First-principles data

compound; symmetry; system; method; remark; result
ordered Hf0.5Ti0.5Ru; Fm-3m, cubic; (001) in-plane biaxial strain of +2.4%, no out-of-plane cell relaxation; DFT-r2SCAN; doubtful; mean Fermi velocity 4.671 10⁵ m/s
YCd2PO6; R-3; -; HISS; -; lowest optical phonon at the zone centre (negative if imaginary) 70.05 cm⁻¹
Hg2Mg4SeTe5; P3m1, trigonal; ε_[11-20] = +0.8%, uniaxial; DFT-r2SCAN; -; volume 33.4 Å³ per atom
CoPSe; P213, cubic; -; DFT-PBEsol; -; birefringence (extraordinary less ordinary index) 0.000